Within r2SCAN meta-GGA, Pd4SnB [No. 36] is found to have a σ_abs/V for a small spherical nanoparticle in water at λ = 400–700 nm of 22 μm²/μm³ and a σ_abs/V for a small spherical nanoparticle in water at λ = 700–1350 nm of 5.6 μm²/μm³. CaHf4Ir5 [No. 123] was studied in r2SCAN meta-GGA, where its σ_abs/V for a small spherical nanoparticle in water at λ = 400–700 nm equals 18 μm²/μm³ and its σ_abs/V for a small spherical nanoparticle in water at λ = 700–1350 nm equals 6.5 μm²/μm³. NbCoNiGa [F-43m] was studied in r2SCAN meta-GGA, where its σ_abs/V for a small spherical nanoparticle in water at λ = 400–700 nm equals 8.8 μm²/μm³ and its σ_abs/V for a small spherical nanoparticle in water at λ = 700–1350 nm equals 5.0 μm²/μm³. Y4CI5 [No. 12] was studied in r2SCAN+rVV10, where its σ_abs/V for a small spherical nanoparticle in water at λ = 400–700 nm equals 11 μm²/μm³ and its σ_abs/V for a small spherical nanoparticle in water at λ = 700–1350 nm equals 7.3 μm²/μm³. Within r2SCAN meta-GGA, La2Pd3PtIn2 [No. 156] is found to have a σ_abs/V for a small spherical nanoparticle in water at λ = 400–700 nm of 24 μm²/μm³ and a σ_abs/V for a small spherical nanoparticle in water at λ = 700–1350 nm of 5.7 μm²/μm³. TaMo10 [No. 12] was studied in r2SCAN meta-GGA, where its σ_abs/V for a small spherical nanoparticle in water at λ = 400–700 nm equals 9.3 μm²/μm³ and its σ_abs/V for a small spherical nanoparticle in water at λ = 700–1350 nm equals 4.1 μm²/μm³. KYbS2 [No. 166] was studied in r2SCAN meta-GGA, where its σ_abs/V for a small spherical nanoparticle in water at λ = 400–700 nm equals 3.0 μm²/μm³ and its σ_abs/V for a small spherical nanoparticle in water at λ = 700–1350 nm equals 4.1 μm²/μm³. La3Ni2Au4 [No. 12] was studied in r2SCAN meta-GGA, where its σ_abs/V for a small spherical nanoparticle in water at λ = 400–700 nm equals 21 μm²/μm³ and its σ_abs/V for a small spherical nanoparticle in water at λ = 700–1350 nm equals 6.2 μm²/μm³. Sr2MgNi3As4 [P-4m2] was studied in r2SCAN meta-GGA, where its σ_abs/V for a small spherical nanoparticle in water at λ = 400–700 nm equals 18 μm²/μm³ and its σ_abs/V for a small spherical nanoparticle in water at λ = 700–1350 nm equals 12 μm²/μm³. Within r2SCAN meta-GGA, CaCu4Zn4 [No. 87] is found to have a σ_abs/V for a small spherical nanoparticle in water at λ = 400–700 nm of 30 μm²/μm³ and a σ_abs/V for a small spherical nanoparticle in water at λ = 700–1350 nm of 2.5 μm²/μm³. Within r2SCAN meta-GGA, HfPd4Pt4 [I4/mmm] is found to have a σ_abs/V for a small spherical nanoparticle in water at λ = 400–700 nm of 14 μm²/μm³ and a σ_abs/V for a small spherical nanoparticle in water at λ = 700–1350 nm of 4.3 μm²/μm³. Cu2Si [No. 141] was studied in r2SCAN meta-GGA, where its σ_abs/V for a small spherical nanoparticle in water at λ = 400–700 nm equals 17 μm²/μm³ and its σ_abs/V for a small spherical nanoparticle in water at λ = 700–1350 nm equals 3.0 μm²/μm³. NiPtCuIn [No. 216] was studied in r2SCAN meta-GGA, where its σ_abs/V for a small spherical nanoparticle in water at λ = 400–700 nm equals 23 μm²/μm³ and its σ_abs/V for a small spherical nanoparticle in water at λ = 700–1350 nm equals 6.6 μm²/μm³. Within r2SCAN+rVV10, RhGeTe4 [No. 12] is found to have a σ_abs/V for a small spherical nanoparticle in water at λ = 400–700 nm of 14 μm²/μm³ and a σ_abs/V for a small spherical nanoparticle in water at λ = 700–1350 nm of 3.6 μm²/μm³. Within r2SCAN meta-GGA, Ca2Ag2Zn15 [No. 166] is found to have a σ_abs/V for a small spherical nanoparticle in water at λ = 400–700 nm of 12 μm²/μm³ and a σ_abs/V for a small spherical nanoparticle in water at λ = 700–1350 nm of 3.1 μm²/μm³. Y2Rh5Al2Sn [No. 127] was studied in r2SCAN meta-GGA, where its σ_abs/V for a small spherical nanoparticle in water at λ = 400–700 nm equals 20 μm²/μm³ and its σ_abs/V for a small spherical nanoparticle in water at λ = 700–1350 nm equals 4.2 μm²/μm³.